Simulation summary

According to DFT (r2SCAN), LiNb7O12 (space group P21/c) has an average net Bader charge per Li atom of 0.91 e, an average net Bader charge per Nb atom of 2.02 e and an average net Bader charge per O atom of -1.25 e.
At the DFT (r2SCAN) level, Mg5Al7O16 (space group P2/m, #10) shows a stiffness matrix element C44 of 123 GPa, a stiffness matrix element C55 of 115 GPa, a stiffness matrix element C66 of 55.6 GPa, a stiffness matrix element C15 of 4.8 GPa, a stiffness matrix element C25 of -4.9 GPa and a stiffness matrix element C35 of -0.1 GPa.